Computed values

a (001) superlattice of perovskite SrTiO3 and SrZrO3 (1 and 1 cation planes in turn, stress-free, space group Pc, pseudocubic axes a ≤ b) was studied in PBEsol on r2SCAN+rVV10 geometries (remark: this method missed its lab check), where its a-axis high-frequency permittivity ε∞ equals 5.12, its b-axis optical permittivity equals 5.12 and its optical dielectric constant along the c axis equals 5.29.
Within ωB97M-V//r2SCAN+rVV10, the reaction AsH3 → AsH2* + H* (opening one of the surface's Si-Si bonds) on Si(100)-(2×1):Cl with one Cl per dimer atom (supercell area of 1.18 nm²) (remark: r2SCAN+rVV10 missed its lab check on barriers) is found to have a transition-state energy relative to the adsorbed state of 2.22 eV and an energy of the transition state with respect to the separated reactants of 2.06 eV.
dissociative electron attachment to gas-phase CHClBr yielding H⁻ and CClBr was studied in PBE0-D3(BJ)//ωB97X-D3(BJ) (remark: not checked against measurements), where its minimum energy thermochemically required for the reaction at 0 K equals 3.22 eV.
(benzene)(1,3-cyclohexadiene)ruthenium adsorbed on Cu2O(100) slab with 5.6 bridge-bonded OH per nm² (native Cu oxide model) (1.43 nm² supercell, gas pressure 10 Pa) was studied in transition-state theory on optB88-vdW//r2SCAN+rVV10 (remark: not checked against measurements), where its common logarithm of the fraction of sites occupied by the intact molecule at equilibrium at 250 °C, disregarding reactions equals -5.0.
Within r2SCAN+SOC + Boltzmann transport with a constant mean free path, orthorhombic NiSbZr [Pnma] (r2SCAN cell and atomic positions, with c > a > b) (remark: the same calculation in r2SCAN missed its lab check) is found to have a low-field ordinary Hall constant at 295 K for a field applied along the a direction (positive if hole-like) of 5.47 ×10⁻¹⁰ m³/C, a normal Hall coefficient at 295 K (low field along b, negative for n-type conduction) of 3.48 ×10⁻¹⁰ m³/C, an ordinary Hall resistivity per unit field ρH/B at 295 K for weak B along c (negative for electron-like conduction) of 1.83 ×10⁻¹⁰ m³/C and a 295 K ordinary Hall coeff. (low field, avg. over directions, − for electrons, + for holes) of 3.59 ×10⁻¹⁰ m³/C.
the reaction of [WO2F(OH)2(H2O)]⁻ with HF in water to give [WO2F2(OH)(H2O)]⁻ and H2O was studied in ωB97M-V/C-PCM//B3LYP-D4 with no outer waters (remark: not checked against measurements, and ωB97M-V/SMD's mean absolute error on binding constants is 8.1 log units), where its logarithm of the equilibrium constant (log_10 K) at 25 °C equals 8.2.
Within r2SCAN meta-GGA, the Rh_Cu-C_i pair in cubic copper [Fm-3m] (108-atom host supercell) (remark: not checked against measurements; only an order of magnitude, with no vibrational entropy) is found to have a common logarithm of the equilibrium pair formation constant at 100 °C (pairs over the product of unbound solutes, each normalised per host atom, at infinite dilution) of 7.7 and a common logarithm of the equilibrium pair formation constant at 400 °C (pairs over the product of unbound solutes, each normalised per host atom, at infinite dilution) of 4.6.
MoO2Br2 adsorbed on a full inhibitor layer of acetic acid (bound by AcOH → C2H3O* + O* + ½ H2; 3.9 per nm²), less one molecule per cell, on clean (110) surface of molybdenum (1.54 nm² supercell, gas pressure 10 Pa) was studied in transition-state theory on r2SCAN+rVV10 (remark: not checked against measurements; with estimated vibrations), where its common logarithm of the fraction of sites occupied by the intact molecule at equilibrium at 400 °C, disregarding reactions equals 0.0.
Within transition-state theory on HSE06-D3(BJ)//r2SCAN+rVV10, the reaction N-H* + HfCl4 → N-HfCl3* + HCl at a full inhibitor layer of 1,2-ethanedithiol (bound by ethanedithiol + NH2* → C2H5S2* + NH3; 3.4 per nm²), less one molecule per cell, on amorphous Si3N4 surface with 4.3 NH2 nm⁻² and 4.3 NH nm⁻² (1.16 nm² supercell, gas pressure 10 Pa) (remark: not checked against measurements; a lower path may exist; an unconfirmed saddle; its edge-sharing tetrahedra may be unusually reactive; one patch of a glass that a learned potential made; the reference layer relaxed to a lower form; the slab has a lower form; with estimated vibrations) is found to have a log10(k/s⁻¹) from the adsorbed state at 250 °C of -4.1.
Within RPBE + transition-state theory with r2SCAN vibrations, the Au vacancy on Al/Au-terminated fluorite AuAl2(110) (unreconstructed) (remark: the same calculation in r2SCAN missed its lab check on pure metals' adatoms; its lowest form is Al vacancy plus Al on Au's site; a lower path may exist; may depend on the cell's size; this ideal face wouldn't be stable in equilibrium) is found to have a log10 of the single-defect diffusivity in the [-110] direction in cm² s⁻¹ at 300 °C of -10.1, a decimal logarithm of the thickness-weighted surface mass diffusivity δD in cm³/s at 100 °C, [-110] direction, in the stoichiometric crystal of -33.9, a decimal logarithm of the thickness-weighted surface mass diffusivity δD in cm³/s at 300 °C, [-110] direction, in the stoichiometric crystal of -25.1 and a decimal logarithm of the thickness-weighted surface mass diffusivity δD in cm³/s at 400 °C, [-110] direction, in the stoichiometric crystal of -22.7.
An O atom (bonded to 3 In and 1 Zn; 3.75 Å from the defect) at an O vacancy (charge 0; the missing O was bonded to 1 In and 2 Zn; nearest metals In at 1.8 Å, Zn at 1.8 Å, Zn at 2.2 Å, Zn at 2.8 Å and In at 3.4 Å) in In-Ga-Zn oxide (amorphous, 1:1:2 metal atomic ratio) was studied in r2SCAN meta-GGA (remark: not checked against measurements; a learned potential made the glass; with the core hole its sign may differ), where its O 1s binding energy shift without final-state effects, relative to the O average in the defect-free film equals -0.01 eV and its change in the atom's initial-state O 1s binding energy on introducing the defect equals -0.13 eV.
t-phase Hf0.5Zr0.5O2 (space group P42/nmc) with 6.25 cation% Ge (coherent with the (111) plane of the polar phase at -1% biaxial strain, in its own most stable orientation, one SQS supercell (Hf15Zr15Ge2O64)) was studied in r2SCAN+rVV10 (remark: this method missed its lab check; the tetragonal cell is distorted, and is tetragonal only on average), where its tr(ε^S)/3 (static, relative) equals 33.8, its static relative permittivity perpendicular to the film plane, strain held fixed, 4-fold axis inclined about 55° to the normal equals 33.3, its lowest principal static dielectric constant at constant strain equals 19.0, its ε2^S (static, ε1^S ≤ ε2^S ≤ ε3^S, principal values) equals 33.5 and its maximum principal static dielectric constant, strain-clamped equals 49.0.
Within PBEsol+SOC + Landauer transport, the Σ55 (9-52)[11-2] symmetric tilt grain boundary in bcc Ta (remark: the same calculation in r2SCAN missed its lab check; may depend on the cell's size) is found to have an area-normalized resistance of 1.09 fΩ m², an average probability of electron reflection of 65.8 % and a specific Landauer conductance (per unit area) of 0.6050 ×10¹⁵ S/m².
the isolated neutral Li–Na diatomic system (lowest-energy state found, classical scattering from the repulsive branch, Na incident on Li at rest, as a function of laboratory energy) was studied in scalar-relativistic r2SCAN (remark: not checked against measurements), where its stopping cross section due to elastic nuclear collisions at 431 eV equals 190 eV Å², its stopping cross section due to elastic nuclear collisions at 1294 eV equals 247 eV Å², its stopping cross section due to elastic nuclear collisions at 4313 eV equals 256 eV Å² and its stopping cross section due to elastic nuclear collisions at 12938 eV equals 233 eV Å².
Iron at the zinc position in wurtzite zinc monoxide (charge state +1, 5 unpaired electrons) was studied in r2SCAN meta-GGA, where its off-center displacement of Fe equals 0.00 angstrom.
[Al(C2O4)(OH)(H2O)3](aq) (octahedral, singlet, ligand bound by 2 carboxyl O; ligand, in any protonation state: oxalate) was studied in B3LYP-D4/C-PCM with no outer waters, where its minimum Al–O_carboxyl bond distance equals 1.892 angstrom, its maximum Al–O(carboxyl) bond distance equals 1.901 angstrom, its Al–O(hydroxo) bond length equals 1.771 angstrom, its distance from Al to the nearest coordinated water oxygen equals 1.963 angstrom and its greatest aluminum–oxygen bond length to an aqua ligand equals 1.994 angstrom.
Within rev-vdW-DF2, the reaction CH2NCH2* → CH2N* + CH2* on Si-terminated NiSi2(111) (remark: this method missed its lab check) is found to have an activation barrier relative to the adsorbed reactant of 1.48 eV.
Within harmonic transition-state theory on optB88-vdW//rev-vdW-DF2, the elementary step HI* → H* + I* on the Ru/Si-terminated (110) surface of RuSi in the CsCl structure (remark: the same calculation in rev-vdW-DF2 missed its lab check on barriers; the saddle is mainly another motion than the bond's breaking) is found to have a log10 of the forward rate coefficient in s⁻¹ at 200 °C of 12.1, a log10 of the forward rate coefficient in s⁻¹ at 300 °C of 12.2, a log10 of the forward rate coefficient in s⁻¹ at 400 °C of 12.2, a lg(k_rev/s⁻¹) at 300 °C, site-normalised, unit coverages of 1.7 and a log10 of the reaction probability per incident gas molecule at 300 °C of 0.0.
Within harmonic transition-state theory on r2SCAN+rVV10//rev-vdW-DF2, the reaction Ru(CH2CHCH2)2(cod)* + H* → Ru(CH2CHCH2)(cod)* + CH3CHCH2* on Ru(0001) (cod: 1,5-cyclooctadiene) (remark: the same calculation in rev-vdW-DF2 missed its lab check on barriers) is found to have a lg(kf/s⁻¹) at 200 °C, site-normalised, unit coverages of 0.3, a lg(kf/s⁻¹) at 300 °C, site-normalised, unit coverages of 2.7, a lg(kf/s⁻¹) at 400 °C, site-normalised, unit coverages of 4.4 and a lg(k_rev/s⁻¹) at 300 °C, site-normalised, unit coverages of -18.7.
interstitial H atom in the vicinity of the a-HfO2/a-In3GaZn2O8 interface (amorphous In3GaZn2O8 layer, 0.8 Å away from interface 2, bonded to 1 oxygen when the charge is +1 and to 1 indium when it is -1) was studied in TASK (remark: one site in one model; one charge is only metastable; the same calculation in HSE06 missed its lab check), where its +1/-1 trap level above the valence band edge of amorphous In3GaZn2O8 equals 2.86 eV.
As measured, CoSi (P213) has a work function of 4.87 eV (polycrystal). A (100)-oriented surface of cubic cobalt monosilicide [P2_13] (outer planes as cut: Si/Co/Co/Si at depths of 0.0/0.1/1.3/1.4 Å) was studied in rev-vdW-DF2 (remark: not checked against measurements), where its vacuum work function equals 4.87 eV.
Within PBE0-D3(BJ)//ωB97X-D3(BJ), the product-side complex on the gas-phase ligand-exchange pathway from TiBr4 + Al(C2H5)3 to Ti(C2H5)Br3 + Al(C2H5)2Br (2S+1 = 1) (remark: not checked against measurements) is found to have an enthalpy at 298 K with respect to the infinitely separated reactants of -94.3 kJ mol⁻¹.
A Zn atom (bonded to 4 O at 1.96 to 2.03 Å) in amorphous indium zinc oxide with an atomic In:Zn ratio of 1:1 (defect-free, melt-quenched sample 1) was studied in HSE06 on r2SCAN geometries (remark: such values missed their lab check; a learned potential made the glass), where its zinc-67 quadrupolar coupling C_Q equals 9.5 MHz.
the gas-phase adduct of Co(CO)3 with CH3CH2I preceding oxidative addition to form Co(C2H5)I(CO)3 (spin doublet) was studied in PW6B95-D3(BJ)//ωB97X-D3(BJ) (remark: not checked against measurements), where its enthalpy at 298 K with respect to the infinitely separated reactants equals -51.8 kJ mol⁻¹.
dissociative electron ionisation of an isolated AgCl(N2) molecule giving neutral Ag(N2), Cl⁺ and 2 outgoing electrons was studied in r2SCAN-D4//ωB97X-D3(BJ) (remark: not checked against measurements; a ligand is only loosely held, with no true bond), where its minimum energy thermochemically required for the reaction at 0 K equals 16.88 eV.
the tetragonal (P42/nmc) phase of Hf0.5Zr0.5O2 doped with Fe on 6.25% of cation sites, with 1.56% of the O sites vacant for charge compensation (fully relaxed, single Hf15Zr15Fe2O63 SQS) was studied in DFT-LDA (remark: not checked against measurements; the cell is held, and may deform if free), where its average ion-clamped dielectric constant ε∞ equals 5.56.
Gallium on a lattice site in diamond (carbon) (defect charge -1, carrier-phonon scattering not included) was studied in r2SCAN + T-matrix and Boltzmann transport (remark: this method missed its lab check on dopants that give free carriers), where its lattice thermal conductivity κL (300 K, 1e17 defects/cm³) equals 2320 W m⁻¹ K⁻¹, its κph (T = 300 K, n_def = 1 × 10¹⁸ cm⁻³) equals 2160 W m⁻¹ K⁻¹, its phonon contribution to the thermal conductivity at 300 K with 1 × 10¹⁹ defects per cm³ equals 1510 W m⁻¹ K⁻¹ and its κL at 300 K with 1 × 10²⁰ defects/cm³ equals 572 W m⁻¹ K⁻¹.
Within DFT-LDA, anatase TiO2:Er,H (1 Er replacing Ti, 1 interstitial H, 8-formula-unit cell) (space group P1, fully optimized lattice, most stable atomic arrangement found, axes referred to ideal anatase with a ≤ b) (remark: the same calculation in PBEsol on the r2SCAN+rVV10 structure missed its lab check) is found to have an a-axis high-frequency permittivity ε∞ of 5.97, a b-axis optical permittivity of 6.33 and an optical dielectric constant along the c axis of 5.68.
the gas-phase reaction RhCl(PF3)2 + H2 → RhH(PF3)2 + HCl was studied in transition-state theory on ωB97M-V (remark: not checked against measurements; the saddle lies below the separated products; oxidative addition wasn't searched), where its log10 of the reaction frequency per molecule (s⁻¹) in 100 Pa of co-reactant at 200 °C equals -0.2, its log10 of the reaction frequency per molecule (s⁻¹) in 100 Pa of co-reactant at 300 °C equals 1.2 and its log10 of the reaction frequency per molecule (s⁻¹) in 100 Pa of co-reactant at 400 °C equals 2.3.
Within PBE0-D3(BJ)//ωB97X-D3(BJ), gaseous PhCN (name: benzonitrile) is found to have a vertical ionization energy of 9.65 eV and an adiabatic ionization energy of 9.47 eV.
t-phase Hf0.5Zr0.5O2 (space group P42/nmc) with 3.12 cation% Ti (fully relaxed, single Zr16Hf15TiO64 SQS) was studied in r2SCAN+rVV10, where its CN_eff(O) equals 3.2 and its mean bond length around O equals 2.134 angstrom.
The reaction O-[C3H9Si]* + Ru(acac)3 → O-Ru(acac)2* + [C3H9Si]acac (Ru(acac)3 = tris(acetylacetonato)ruthenium) at a full inhibitor layer of (dimethylamino)trimethylsilane (bound by SiMe3(NMe2) + H* → SiC3H9* + C2H7N; 0.7 per nm²) on methyl-terminated amorphous SiO2 with residual OH (2.8 Si-CH3 and 1.4 OH per nm²), a model of SiOCH (supercell area of 1.45 nm²) was studied in HSE06-D3(BJ)//r2SCAN+rVV10 (remark: not checked against measurements; a higher saddle may lie on the way; from a constrained structure, not a true saddle; one patch of a glass that a learned potential made; the slab may have a lower form), where its energy of the transition state with respect to the separated reactants equals 1.85 eV.